Relaxed structures from a DFT study of these cases:
- tetrakis(dimethylamido)hafnium adsorbed on a full inhibitor layer of bis(dimethylamino)dimethylsilane (bound by SiMe2(NMe2)2 + H* → SiC4H12N* + C2H7N; 2.0 per nm²) on amorphous MoO3 with 4.1 OH per nm² (a model of molybdenum's native oxide)
- the reaction O-H* + Hf(NMe2)4 → O-Hf(NMe2)3* + HNMe2 (Hf(NMe2)4 = tetrakis(dimethylamido)hafnium) at a full inhibitor layer of bis(dimethylamino)dimethylsilane (bound by SiMe2(NMe2)2 + H* → SiC4H12N* + C2H7N; 2.0 per nm²) on amorphous MoO3 with 4.1 OH per nm² (a model of molybdenum's native oxide)
- the reaction O-[C4H12NSi]* + Hf(NMe2)4 → O-Hf(NMe2)3* + [C4H12NSi]NMe2 (Hf(NMe2)4 = tetrakis(dimethylamido)hafnium) at a full inhibitor layer of bis(dimethylamino)dimethylsilane (bound by SiMe2(NMe2)2 + H* → SiC4H12N* + C2H7N; 2.0 per nm²) on amorphous MoO3 with 4.1 OH per nm² (a model of molybdenum's native oxide)
- tetrakis(dimethylamido)hafnium adsorbed on a full inhibitor layer of bis(dimethylamino)dimethylsilane (bound by SiMe2(NMe2)2 + H* → SiC4H12N* + C2H7N; 2.0 per nm²), less one molecule per cell, on amorphous MoO3 with 4.1 OH per nm² (a model of molybdenum's native oxide)
- the reaction O-H* + Hf(NMe2)4 → O-Hf(NMe2)3* + HNMe2 (Hf(NMe2)4 = tetrakis(dimethylamido)hafnium) at a full inhibitor layer of bis(dimethylamino)dimethylsilane (bound by SiMe2(NMe2)2 + H* → SiC4H12N* + C2H7N; 2.0 per nm²), less one molecule per cell, on amorphous MoO3 with 4.1 OH per nm² (a model of molybdenum's native oxide)
- the reaction O-[C4H12NSi]* + Hf(NMe2)4 → O-Hf(NMe2)3* + [C4H12NSi]NMe2 (Hf(NMe2)4 = tetrakis(dimethylamido)hafnium) at a full inhibitor layer of bis(dimethylamino)dimethylsilane (bound by SiMe2(NMe2)2 + H* → SiC4H12N* + C2H7N; 2.0 per nm²), less one molecule per cell, on amorphous MoO3 with 4.1 OH per nm² (a model of molybdenum's native oxide)
- the reaction Hf(NMe2)4 → Hf(NMe2)3* + NMe2* (Hf(NMe2)4 = tetrakis(dimethylamido)hafnium) at a full inhibitor layer of bis(dimethylamino)dimethylsilane (bound by SiMe2(NMe2)2 + H* → SiC4H12N* + C2H7N; 2.0 per nm²), less one molecule per cell, on amorphous MoO3 with 4.1 OH per nm² (a model of molybdenum's native oxide)

They can include metastable forms and reference structures, such as a clean host or a free molecule. Learned potentials proposed many of the starting structures, and made any amorphous part.

A slab (C20H63HfMo24N7O75Si3), relaxed in r2SCAN+rVV10 with the first 43 atoms held:
193
Lattice="13 0 0 -6.5 11.2583 0 0 0 32.5" pbc="T T F"
O -2.151 4.494 6
O -0.95 9.185 7.229
O 8.567 1.091 7.396
Mo -2.117 4.834 7.626
O -1.539 6.527 7.747
O 6.435 5.624 7.984
O 9.152 5.327 8.115
O -0.499 4.087 8.322
O 10.257 3.019 8.43
O 5.813 8.746 8.506
O 2.169 2.164 8.592
O 3.189 4.625 8.637
Mo -1.074 8.255 8.609
O 0.763 7.199 8.722
Mo 8.963 1.84 8.828
O 2.924 8.847 8.979
O 7.749 3.328 9.081
Mo 7.602 5.463 9.164
O -2.623 8.65 9.317
O 4.824 2.537 9.488
Mo 2.947 3.269 9.6
O 0.022 9.267 9.84
O 9.829 0.616 9.915
O -0.38 1.605 9.937
O 7.693 7.056 9.885
Mo 1.635 8.255 9.87
Mo -0.291 3.282 9.985
O -5.095 9.765 10.029
O 7.378 1.193 10.089
Mo 6.277 8.704 10.109
O -2.503 11.09 10.23
Mo 6.331 2.698 10.397
O 1.331 3.843 10.587
O 6.424 4.612 10.554
O -1.199 6.78 10.633
O 5.244 7.024 10.683
O 5.21 9.742 10.908
Mo -3.538 9.984 10.949
O 9.081 5.018 10.977
O -1.529 3.874 11.064
O 2.178 7.141 11.236
O 3.85 4.557 11.278
O 2.118 9.838 11.312
O 2.988 2.023 11.443
Mo 9.016 0.258 11.623
O 9.05 2.46 11.716
Mo 4.894 5.774 11.883
O -2.709 8.582 11.948
O 5.974 2.465 12.065
Mo 9.638 4.053 12.314
Mo -1.508 7.226 12.264
O 7.346 8.239 12.274
O -4.077 10.887 12.373
O 10.307 0.208 12.678
O 0.189 7.696 12.732
O 7.521 0.532 12.848
O -2.148 5.74 12.94
O 6.176 5.183 12.998
Mo 2.699 1.684 13.125
O 0.813 1.977 13.114
O 3.912 6.682 13.091
Mo 1.946 7.031 13.204
O 11.033 3.045 13.528
O 4.578 0.77 13.61
O 8.566 4.406 13.648
O 3.297 3.089 13.827
O 1.495 5.528 13.812
Mo 6.278 1.251 13.961
Mo 7.296 8.377 14
Mo -0.591 2.253 14.333
O -1.737 8.083 14.321
O 5.941 9.428 14.41
O 2.166 8.138 14.508
O 6.499 2.957 14.652
O -4.221 9.017 14.719
O 7.113 6.765 14.76
Mo 6.605 4.846 14.906
O 2.224 0.762 14.985
H 2.967 9.337 14.959
H -2.176 10.797 14.982
O 11.922 0.771 15.139
O 3.504 10.118 15.32
O 6.604 0.368 15.353
O 5.03 5.12 15.356
O -0.044 3.295 15.544
Mo -2.458 8.241 15.896
O -2.387 10.41 15.853
H 3.76 2.938 16.19
H 0.815 5.792 16.244
O -3.241 6.769 16.164
Mo 5.094 10.101 16.201
H 2.925 4.475 16.323
Mo -4.245 10.976 16.433
H 10.232 2.737 16.609
O 7.351 4.869 16.582
H 2.762 7.275 16.595
O -5.975 10.488 16.595
C 3.132 3.544 16.846
O 5.16 8.539 16.824
H 8.931 1.567 16.914
H 1.726 9.878 16.865
H 2.191 3.009 16.979
O -1.045 8.25 17.038
H 6.043 2.467 17.274
C 0.571 5.832 17.313
O -3.745 9.164 17.321
C 9.664 2.225 17.39
H -0.515 5.824 17.402
O 2.528 0.747 17.736
H 5.341 0.889 17.652
C 2.559 7.175 17.67
H -4.439 8.584 17.677
H 0.483 10.787 17.703
O 4.607 11.053 17.682
H -0.133 2.364 17.787
H 0.948 4.911 17.766
C 1.169 9.947 17.798
H 9.12 2.987 17.947
H 3.135 6.321 18.024
N 1.142 7.013 17.952
C 5.778 1.795 18.095
O 5.113 4.994 18.222
H 2.955 8.059 18.172
Si 0.186 8.425 18.155
Si 10.785 1.23 18.477
Si 3.951 3.773 18.483
Mo 6.928 5.318 18.474
H 6.713 1.521 18.6
O 7.774 6.895 18.61
H 1.868 10.186 18.604
C -0.563 2.042 18.74
H -2.947 5.673 18.709
N 4.862 2.429 19.023
H 0.141 1.358 19.22
O 7.783 4.079 19.231
H -0.662 2.928 19.373
H 6.833 9.549 19.444
H -1.35 5.683 19.463
H 2.236 5.203 19.594
C -2.405 5.42 19.624
H -4.9 10.769 19.576
H 4.056 0.617 19.722
H 5.499 7.714 19.689
H 1.925 3.484 19.781
C 2.715 4.243 19.8
H -2.449 4.329 19.753
C -0.686 8.645 19.779
H -1.148 9.637 19.777
H 4.277 10 19.834
N 9.998 0.686 19.907
H -1.48 7.918 19.959
C 4.5 1.546 20.105
C -5.49 10.042 20.148
H 4.316 6.516 20.202
H 9.092 2.544 20.288
C 5.29 6.953 20.446
N 6.341 5.929 20.452
C 3.785 10.674 20.536
H 0.02 8.608 20.613
H 5.386 1.276 20.698
C 9.3 1.599 20.788
H 3.774 2.011 20.773
H 3.118 4.278 20.812
N -2.932 6.12 20.784
Hf 8.256 7.067 20.809
N -4.636 9.085 20.817
H 2.855 10.194 20.87
H -6.106 10.609 20.865
H 5.195 4.234 21.008
H 8.336 1.174 21.101
H -2.985 10.383 21.065
C 6.011 4.855 21.385
H 5.217 7.435 21.429
H 4.432 10.782 21.42
H 6.875 4.204 21.524
H -1.012 6.369 21.624
H 9.879 1.812 21.7
C -3.648 9.738 21.652
C -2.01 5.997 21.896
H -1.887 4.947 22.204
H -3.026 9 22.166
H 5.723 5.277 22.352
H -4.126 10.365 22.422
H -2.361 6.562 22.76
N 7.957 6.909 22.844
H 8.66 4.927 22.963
H 7.153 8.824 23.147
C 8.228 5.703 23.599
C 7.374 7.915 23.708
H 7.319 5.292 24.064
H 6.438 7.56 24.167
H 8.941 5.896 24.415
H 8.05 8.178 24.536

A slab (C20H63HfMo24N7O75Si3), relaxed in r2SCAN+rVV10 with the first 43 atoms held:
193
Lattice="13 0 0 -6.5 11.2583 0 0 0 32.5" pbc="T T F"
O -2.151 4.494 6
O -0.95 9.185 7.229
O 8.567 1.091 7.396
Mo -2.117 4.834 7.626
O -1.539 6.527 7.747
O 6.435 5.624 7.984
O 9.152 5.327 8.115
O -0.499 4.087 8.322
O 10.257 3.019 8.43
O 5.813 8.746 8.506
O 2.169 2.164 8.592
O 3.189 4.625 8.637
Mo -1.074 8.255 8.609
O 0.763 7.199 8.722
Mo 8.963 1.84 8.828
O 2.924 8.847 8.979
O 7.749 3.328 9.081
Mo 7.602 5.463 9.164
O -2.623 8.65 9.317
O 4.824 2.537 9.488
Mo 2.947 3.269 9.6
O 0.022 9.267 9.84
O 9.829 0.616 9.915
O -0.38 1.605 9.937
O 7.693 7.056 9.885
Mo 1.635 8.255 9.87
Mo -0.291 3.282 9.985
O -5.095 9.765 10.029
O 7.378 1.193 10.089
Mo 6.277 8.704 10.109
O -2.503 11.09 10.23
Mo 6.331 2.698 10.397
O 1.331 3.843 10.587
O 6.424 4.612 10.554
O -1.199 6.78 10.633
O 5.244 7.024 10.683
O 5.21 9.742 10.908
Mo -3.538 9.984 10.949
O 9.081 5.018 10.977
O -1.529 3.874 11.064
O 2.178 7.141 11.236
O 3.85 4.557 11.278
O 2.118 9.838 11.312
O 2.991 2.024 11.441
Mo 9.016 0.258 11.623
O 9.051 2.46 11.718
Mo 4.894 5.775 11.884
O -2.718 8.575 11.94
O 5.977 2.464 12.065
Mo 9.64 4.054 12.313
Mo -1.511 7.225 12.264
O 7.343 8.246 12.279
O -4.072 10.889 12.375
O 10.309 0.207 12.677
O 0.186 7.696 12.728
O 7.523 0.531 12.851
O -2.144 5.737 12.941
O 6.176 5.182 13
Mo 2.696 1.686 13.122
O 0.81 1.984 13.096
O 3.911 6.681 13.091
Mo 1.946 7.042 13.203
O 11.034 3.04 13.531
O 4.582 0.778 13.62
O 8.57 4.41 13.648
O 3.293 3.09 13.827
O 1.497 5.551 13.842
Mo 6.285 1.25 13.97
Mo 7.288 8.386 14.005
Mo -0.585 2.249 14.327
O -1.745 8.1 14.3
O 5.933 9.439 14.408
O 2.168 8.172 14.485
O 6.513 2.957 14.655
O -4.23 9.022 14.731
O 7.104 6.771 14.761
Mo 6.609 4.849 14.905
O 2.199 0.769 14.974
H 2.955 9.366 14.957
H -2.196 10.833 14.959
O 11.929 0.767 15.138
O 3.486 10.145 15.327
O 6.612 0.366 15.362
O 5.033 5.108 15.363
O -0.035 3.29 15.537
O -2.399 10.442 15.831
Mo -2.432 8.279 15.888
H 3.703 2.987 16.188
O -3.187 6.802 16.204
Mo 5.08 10.114 16.202
H 2.88 4.528 16.335
H 0.658 5.746 16.307
Mo -4.257 10.988 16.428
H 10.114 2.383 16.452
H 2.699 7.124 16.49
O 7.363 4.885 16.58
O -5.98 10.49 16.607
O 5.156 8.546 16.808
C 3.096 3.599 16.857
H 2.156 3.068 17.014
O -0.979 8.337 16.979
H 1.694 9.982 16.951
H 8.692 1.696 17.239
H 5.9 2.45 17.174
O -3.716 9.191 17.326
C 9.632 2.224 17.42
C 0.505 5.823 17.391
H 5.234 0.872 17.612
H -0.571 5.847 17.57
C 2.548 7.133 17.577
O 2.516 0.772 17.722
H -4.394 8.597 17.687
O 4.59 11.057 17.684
H -0.105 2.214 17.756
H 9.404 3.204 17.837
H 0.897 4.907 17.84
N 1.148 7.011 17.943
C 1.219 9.946 17.932
C 5.685 1.788 18.017
H 3.142 6.319 17.99
H 2.967 8.059 17.967
H 0.571 10.818 18.014
O 5.131 5.013 18.228
Si 0.201 8.421 18.161
Si 10.762 1.235 18.498
H 6.646 1.529 18.473
Si 3.944 3.814 18.482
Mo 6.952 5.321 18.474
O 7.853 6.869 18.638
C -0.556 1.988 18.726
H 1.999 10.039 18.693
H -2.922 5.357 18.92
N 4.82 2.434 18.984
O 7.768 4.056 19.227
H 0.116 1.31 19.258
H -0.621 2.921 19.291
H 7.03 9.585 19.493
H 2.262 5.261 19.619
H -4.644 10.742 19.615
H 4.042 0.636 19.745
H -1.344 5.361 19.707
H 5.569 7.759 19.686
C -0.762 8.527 19.74
H -1.364 9.441 19.71
H 8.33 1.985 19.83
H 1.934 3.544 19.807
C 2.732 4.294 19.818
C -2.414 5.165 19.868
H -1.455 7.696 19.886
N 10.017 0.749 19.96
C 4.503 1.57 20.094
H 10.48 4.095 20.103
H 4.356 6.576 20.166
C -5.261 10.042 20.192
H 5.022 10.591 20.318
N 6.368 5.953 20.45
C 5.334 6.993 20.432
H 8.018 0.383 20.527
C 8.744 1.208 20.467
H -0.101 8.586 20.609
H 5.41 1.306 20.657
H 3.806 2.048 20.782
H 3.147 4.323 20.825
Hf 8.312 7.033 20.839
C 4.102 10.961 20.77
N -2.93 6.005 20.937
N -4.453 9.042 20.851
H 3.414 10.108 20.867
H -5.835 10.638 20.92
H 5.215 4.251 20.977
H -2.811 10.329 21.203
C 6.013 4.881 21.377
H 5.251 7.467 21.418
H 8.851 1.628 21.478
H 6.878 4.238 21.548
C -3.483 9.65 21.74
H 10.836 0.055 21.784
H -1.025 6.33 21.788
C -2.027 5.978 22.071
H -2.866 8.889 22.224
H 5.691 5.305 22.332
H -1.91 4.957 22.467
H -3.978 10.235 22.532
H -2.397 6.61 22.879
N 7.913 6.944 22.866
H 7.103 8.872 23.045
H 8.603 4.97 23.104
C 8.136 5.769 23.683
C 7.282 7.982 23.651
H 7.2 5.377 24.11
H 6.314 7.649 24.061
H 8.799 5.996 24.533
H 7.903 8.274 24.512

A slab (C20H63HfMo24N7O75Si3), relaxed in r2SCAN+rVV10 with the first 43 atoms held:
193
Lattice="13 0 0 -6.5 11.2583 0 0 0 32.5" pbc="T T F"
O -2.151 4.494 6
O -0.95 9.185 7.229
O 8.567 1.091 7.396
Mo -2.117 4.834 7.626
O -1.539 6.527 7.747
O 6.435 5.624 7.984
O 9.152 5.327 8.115
O -0.499 4.087 8.322
O 10.257 3.019 8.43
O 5.813 8.746 8.506
O 2.169 2.164 8.592
O 3.189 4.625 8.637
Mo -1.074 8.255 8.609
O 0.763 7.199 8.722
Mo 8.963 1.84 8.828
O 2.924 8.847 8.979
O 7.749 3.328 9.081
Mo 7.602 5.463 9.164
O -2.623 8.65 9.317
O 4.824 2.537 9.488
Mo 2.947 3.269 9.6
O 0.022 9.267 9.84
O 9.829 0.616 9.915
O -0.38 1.605 9.937
O 7.693 7.056 9.885
Mo 1.635 8.255 9.87
Mo -0.291 3.282 9.985
O -5.095 9.765 10.029
O 7.378 1.193 10.089
Mo 6.277 8.704 10.109
O -2.503 11.09 10.23
Mo 6.331 2.698 10.397
O 1.331 3.843 10.587
O 6.424 4.612 10.554
O -1.199 6.78 10.633
O 5.244 7.024 10.683
O 5.21 9.742 10.908
Mo -3.538 9.984 10.949
O 9.081 5.018 10.977
O -1.529 3.874 11.064
O 2.178 7.141 11.236
O 3.85 4.557 11.278
O 2.118 9.838 11.312
O 3.013 2.039 11.453
Mo 9.019 0.257 11.616
O 9.036 2.464 11.723
Mo 4.899 5.77 11.885
O -2.73 8.572 11.939
O 5.961 2.448 12.058
Mo 9.633 4.054 12.316
Mo -1.508 7.23 12.263
O 7.247 8.218 12.325
O -4.083 10.887 12.372
O 10.316 0.221 12.665
O 0.181 7.707 12.747
O 7.512 0.507 12.82
O -2.142 5.746 12.943
O 0.813 1.976 13.049
O 6.147 5.137 13.025
Mo 2.698 1.669 13.12
O 3.929 6.692 13.086
Mo 1.972 7.103 13.215
O 11.03 3.059 13.511
O 4.55 0.754 13.606
O 8.566 4.42 13.65
Mo 6.269 1.201 13.943
O 3.268 3.056 13.884
O 1.536 5.642 13.924
Mo 7.186 8.357 14.051
Mo -0.551 2.317 14.289
O -1.785 8.12 14.31
O 2.235 8.287 14.435
O 5.843 9.412 14.473
O 6.565 2.884 14.632
O -4.312 8.996 14.742
O 6.999 6.739 14.813
Mo 6.613 4.789 14.915
H 2.972 9.6 14.883
O 2.144 0.74 14.982
H -2.235 10.81 14.988
O 11.999 0.871 15.174
O 3.473 10.393 15.241
O 6.58 0.265 15.303
O 0.043 3.423 15.418
O 5.043 4.943 15.441
Mo -2.52 8.24 15.878
O -2.459 10.412 15.851
H 9.767 1.947 16.006
O -3.274 6.75 16.115
H 3.253 3.223 16.205
Mo 4.994 10.244 16.237
Mo -4.326 10.952 16.426
O 7.442 4.788 16.551
H 1.763 9.15 16.59
O 6.944 10.443 16.618
H 1.028 5.939 16.664
H 6.083 2.157 16.86
O 4.844 8.703 16.892
C 9.555 2.318 17.011
H 9.652 3.407 17
O -1.098 8.236 17.023
H 2.905 4.658 17.131
H 8.511 2.084 17.233
C 3.028 3.579 17.212
H 1.033 10.616 17.238
H -0.621 5.836 17.298
O -3.794 9.149 17.314
H -0.216 2.589 17.446
H 2.083 3.127 17.508
C 1.381 9.616 17.498
H 5.124 0.885 17.616
C 0.43 5.872 17.584
O 11.033 0.033 17.662
O 2.437 0.719 17.735
H -4.489 8.578 17.686
C 5.607 1.847 17.791
H 0.676 4.921 18.062
Si 0.052 8.533 18.182
H 2.215 9.703 18.2
Si 10.709 1.581 18.267
Si 4.419 3.154 18.347
O 5.376 4.569 18.333
H 2.807 6.95 18.336
C -0.658 2.43 18.431
H 6.409 1.704 18.518
Mo 7.119 5.193 18.469
O 7.755 6.877 18.476
N 0.68 6.963 18.518
H -2.888 5.981 18.824
H -0.784 3.411 18.895
H 0.048 1.849 19.029
H 8.217 0.627 19.075
C 2.007 6.897 19.094
H -6.104 10.874 19.092
O 8.143 4.101 19.244
H -1.156 10.329 19.328
H 5.321 7.423 19.351
H 5.897 9.468 19.431
H 2.132 5.958 19.646
H -1.341 6.267 19.628
C -0.818 9.328 19.613
H 1.994 3.681 19.689
N 10.006 1.431 19.818
C -2.376 5.939 19.787
H 2.166 7.715 19.804
N 3.868 2.765 19.926
H -1.693 8.744 19.907
C 6.636 10.143 19.867
C 8.672 0.915 20.022
H -3.828 11.003 19.978
H -2.349 4.886 20.109
H 4.349 6.134 20.056
C 5.229 6.764 20.218
N -5.192 9.433 20.33
C 2.572 3.149 20.443
N 6.423 5.923 20.378
H 5.613 1.737 20.506
H 8.029 1.669 20.498
H -0.158 9.432 20.479
Hf 8.045 7.444 20.626
H 8.682 0.025 20.667
H 1.995 2.262 20.74
H 6.146 10.697 20.686
N -3.031 6.785 20.779
C -4.177 10.356 20.793
C 4.604 1.939 20.864
H 11.646 2.192 20.891
H 4.104 0.979 21.027
C 10.638 1.815 21.06
H 5.315 4.284 21.066
H 5.061 7.369 21.12
H -3.311 9.821 21.194
H 2.663 3.797 21.328
C 6.149 4.909 21.392
H 7.027 4.281 21.547
H 10.06 2.605 21.562
H -4.567 11.006 21.595
H -1.189 7.327 21.654
H 10.706 0.965 21.754
H 4.692 2.43 21.843
C -2.175 6.937 21.941
H 5.88 5.39 22.337
H -2.003 5.973 22.445
N 7.682 7.535 22.66
H -2.619 7.621 22.665
H 6.804 9.439 22.717
H 8.511 5.636 23.033
C 7.072 8.625 23.391
C 8.043 6.466 23.567
H 6.16 8.299 23.917
H 7.17 6.071 24.11
H 7.751 9.026 24.16
H 8.757 6.812 24.33

A slab (C12H39Mo24N3O75Si3), relaxed in r2SCAN+rVV10 with the first 43 atoms held:
156
Lattice="13 0 0 -6.5 11.2583 0 0 0 30" pbc="T T F"
O -2.151 4.494 6
O -0.95 9.185 7.229
O 8.567 1.091 7.396
Mo -2.117 4.834 7.626
O -1.539 6.527 7.747
O 6.435 5.624 7.984
O 9.152 5.327 8.115
O -0.499 4.087 8.322
O 10.257 3.019 8.43
O 5.813 8.746 8.506
O 2.169 2.164 8.592
O 3.189 4.625 8.637
Mo -1.074 8.255 8.609
O 0.763 7.199 8.722
Mo 8.963 1.84 8.828
O 2.924 8.847 8.979
O 7.749 3.328 9.081
Mo 7.602 5.463 9.164
O -2.623 8.65 9.317
O 4.824 2.537 9.488
Mo 2.947 3.269 9.6
O 0.022 9.267 9.84
O 9.829 0.616 9.915
O -0.38 1.605 9.937
O 7.693 7.056 9.885
Mo 1.635 8.255 9.87
Mo -0.291 3.282 9.985
O -5.095 9.765 10.029
O 7.378 1.193 10.089
Mo 6.277 8.704 10.109
O -2.503 11.09 10.23
Mo 6.331 2.698 10.397
O 1.331 3.843 10.587
O 6.424 4.612 10.554
O -1.199 6.78 10.633
O 5.244 7.024 10.683
O 5.21 9.742 10.908
Mo -3.538 9.984 10.949
O 9.081 5.018 10.977
O -1.529 3.874 11.064
O 2.178 7.141 11.236
O 3.85 4.557 11.278
O 2.118 9.838 11.312
O 3.018 2.055 11.459
Mo 9.027 0.254 11.623
O 9.064 2.445 11.694
Mo 4.897 5.767 11.886
O -2.699 8.597 11.979
O 5.978 2.445 12.059
Mo 9.654 4.035 12.286
Mo -1.513 7.227 12.258
O 7.258 8.29 12.334
O -4.079 10.897 12.358
O 10.324 0.205 12.67
O 7.533 0.507 12.848
O 0.153 7.723 12.783
O -2.151 5.745 12.938
Mo 2.709 1.698 13.137
O 0.82 2.016 13.06
O 6.105 5.099 13.059
O 3.922 6.693 13.078
Mo 1.969 7.114 13.212
O 11.042 3.09 13.519
O 4.568 0.766 13.612
O 8.552 4.395 13.585
O 3.285 3.081 13.899
O 1.531 5.662 13.938
Mo 6.289 1.18 13.983
Mo 7.16 8.417 14.065
Mo -0.547 2.334 14.306
O -1.892 8.005 14.442
O 2.237 8.309 14.413
O 5.837 9.494 14.499
O 6.618 2.851 14.651
O 6.931 6.792 14.76
O -4.352 9.017 14.833
O 2.143 0.734 14.914
Mo 6.736 4.761 14.875
H -2.258 10.792 14.92
H 2.937 9.614 14.975
O 11.946 0.898 15.168
O 6.577 0.236 15.346
O 3.426 10.411 15.33
O 0.042 3.413 15.462
O 5.303 4.888 15.727
O -2.461 10.43 15.806
Mo -2.579 8.359 15.979
H 9.48 2.299 16.19
O 7.978 4.874 16.167
Mo 4.984 10.297 16.281
O -3.485 6.915 16.438
Mo -4.337 11.084 16.455
O -6.061 10.608 16.679
H 8.368 1.104 16.84
H 0.919 6.093 16.816
H 1.919 8.25 16.771
O 4.915 8.743 16.898
H 1.325 9.888 17.017
C 9.011 1.943 17.113
O -1.156 8.284 17.083
H 5.413 2.637 17.322
H -0.552 5.25 17.314
O -3.757 9.389 17.418
H 8.378 2.742 17.502
C 1.531 8.941 17.521
O 2.461 0.983 17.632
H -0.857 2.855 17.582
O 10.981 0.049 17.714
C 0.407 5.644 17.67
H 3.828 5.288 17.793
Mo 8.226 5.975 17.842
H -4.472 8.827 17.822
H 1.01 4.796 18.008
O 7.646 7.55 18.216
Si 0.018 8.246 18.31
H 2.318 9.095 18.262
Si 10.299 1.46 18.356
C 5.418 2.551 18.412
O 6.877 4.945 18.543
C -1.296 2.635 18.557
H 6.265 1.921 18.692
H 4.499 2.04 18.704
N 0.233 6.613 18.745
O 9.545 5.598 18.835
C 4.053 5.311 18.862
H 7.934 0.128 19.013
H -1.632 3.578 18.992
H 4.253 6.35 19.133
H -0.504 2.217 19.182
Si 5.514 4.224 19.205
H -0.895 10.267 19.34
H 3.161 4.979 19.397
C -0.702 9.25 19.691
H -1.326 5.656 19.834
N 9.573 1.124 19.87
C 8.446 0.218 19.971
C -0.305 6.033 19.963
H -1.655 8.827 20.016
H 0.329 5.197 20.278
H 2.257 10.469 20.282
H 7.488 2.884 20.553
H -0.037 9.31 20.554
H 7.72 0.58 20.71
H -0.31 6.771 20.766
N 5.805 4.104 20.89
C 10.257 1.289 21.139
H 11.062 2.016 21.053
C 7.017 3.455 21.355
H 10.681 0.344 21.507
H 4.313 5.441 21.508
H 7.755 4.189 21.708
H 9.554 1.653 21.898
C 5.222 4.977 21.886
H 6.802 2.771 22.186
H 5.915 5.775 22.19
H 4.961 4.408 22.786

A slab (C12H39Mo24N3O75Si3), relaxed in r2SCAN+rVV10 with the first 43 atoms held:
156
Lattice="13 0 0 -6.5 11.2583 0 0 0 30" pbc="T T F"
O -2.151 4.494 6
O -0.95 9.185 7.229
O 8.567 1.091 7.396
Mo -2.117 4.834 7.626
O -1.539 6.527 7.747
O 6.435 5.624 7.984
O 9.152 5.327 8.115
O -0.499 4.087 8.322
O 10.257 3.019 8.43
O 5.813 8.746 8.506
O 2.169 2.164 8.592
O 3.189 4.625 8.637
Mo -1.074 8.255 8.609
O 0.763 7.199 8.722
Mo 8.963 1.84 8.828
O 2.924 8.847 8.979
O 7.749 3.328 9.081
Mo 7.602 5.463 9.164
O -2.623 8.65 9.317
O 4.824 2.537 9.488
Mo 2.947 3.269 9.6
O 0.022 9.267 9.84
O 9.829 0.616 9.915
O -0.38 1.605 9.937
O 7.693 7.056 9.885
Mo 1.635 8.255 9.87
Mo -0.291 3.282 9.985
O -5.095 9.765 10.029
O 7.378 1.193 10.089
Mo 6.277 8.704 10.109
O -2.503 11.09 10.23
Mo 6.331 2.698 10.397
O 1.331 3.843 10.587
O 6.424 4.612 10.554
O -1.199 6.78 10.633
O 5.244 7.024 10.683
O 5.21 9.742 10.908
Mo -3.538 9.984 10.949
O 9.081 5.018 10.977
O -1.529 3.874 11.064
O 2.178 7.141 11.236
O 3.85 4.557 11.278
O 2.118 9.838 11.312
O 3.009 2.056 11.469
Mo 9.024 0.255 11.621
O 9.058 2.454 11.708
Mo 4.901 5.765 11.887
O -2.703 8.591 11.97
O 5.973 2.446 12.058
Mo 9.651 4.044 12.296
Mo -1.511 7.226 12.258
O 7.261 8.265 12.316
O -4.084 10.895 12.357
O 10.321 0.21 12.669
O 7.526 0.505 12.835
O 0.161 7.722 12.768
O -2.146 5.741 12.936
Mo 2.704 1.693 13.145
O 0.818 2.024 13.093
O 6.113 5.1 13.055
O 3.922 6.689 13.08
Mo 1.962 7.082 13.204
O 11.039 3.088 13.524
O 4.564 0.755 13.61
O 8.558 4.411 13.606
O 1.509 5.597 13.849
O 3.292 3.068 13.912
Mo 6.284 1.179 13.973
Mo 7.174 8.391 14.046
Mo -0.564 2.326 14.326
O -1.862 8.011 14.402
O 2.201 8.227 14.464
O 5.839 9.458 14.482
O 6.617 2.852 14.646
O 6.974 6.768 14.755
O -4.34 9.014 14.786
O 2.149 0.71 14.922
Mo 6.725 4.757 14.885
H 2.924 9.54 14.937
H -2.239 10.761 14.94
O 11.936 0.86 15.147
O 6.583 0.235 15.329
O 3.415 10.342 15.284
O -0.002 3.384 15.515
O 5.243 4.899 15.645
O -2.452 10.39 15.819
Mo -2.572 8.305 15.944
Mo 4.974 10.24 16.235
O 7.883 4.834 16.267
H 1.207 5.905 16.296
O -3.492 6.854 16.316
H 9.69 2.139 16.355
Mo -4.337 11.026 16.441
O -6.07 10.566 16.665
H 2.236 7.259 16.818
O 4.89 8.694 16.87
H 1.537 9.475 16.904
H 10.487 3.554 17.053
O -1.175 8.191 17.067
C 1.722 6.359 17.151
C 9.932 2.644 17.295
H 5.301 2.833 17.267
H 6.733 1.786 17.391
O -3.778 9.302 17.383
H 2.476 5.648 17.493
O 2.493 0.895 17.639
O 10.976 0.001 17.667
H 5.12 1.149 17.758
C 5.763 2.032 17.848
H 0.16 2.347 17.813
H 8.984 2.91 17.767
H -4.477 8.739 17.795
H 4.54 4.943 17.927
Mo 8.448 5.85 17.907
C 1.115 9.568 17.906
H 0.553 10.504 17.925
H -0.346 4.889 18
N 0.799 6.655 18.241
O 7.707 7.354 18.26
Si -0.003 8.153 18.308
Si 10.894 1.502 18.403
H 1.937 9.646 18.621
C -0.355 2.014 18.716
O -3.043 5.76 18.673
C 0.206 5.441 18.772
O 7.46 4.682 18.935
C 4.685 5.099 18.997
H 0.998 4.78 19.142
H 4.897 6.163 19.14
H 0.216 1.191 19.152
N 5.899 2.418 19.242
H -0.343 2.843 19.429
H 3.745 4.865 19.502
H -0.48 5.659 19.59
Si 6.068 4.064 19.655
H 7.333 0.94 19.772
H -1.515 9.316 19.828
N 10.009 1.207 19.852
C -0.983 8.363 19.865
H 5.631 0.485 19.997
H -1.729 7.574 19.974
H 4.025 10.437 19.999
C 6.344 1.315 20.073
H 9.468 3.234 20.063
C 10.265 0.018 20.644
C 9.694 2.36 20.678
H -0.34 8.364 20.747
H 6.392 1.615 21.12
H 2.867 11.004 21.211
H 8.814 2.149 21.295
H 11.081 0.162 21.369
H 10.518 2.626 21.359
C 6.304 4.274 21.485
H 6.359 5.34 21.718
H 7.223 3.81 21.845
H 5.464 3.854 22.041
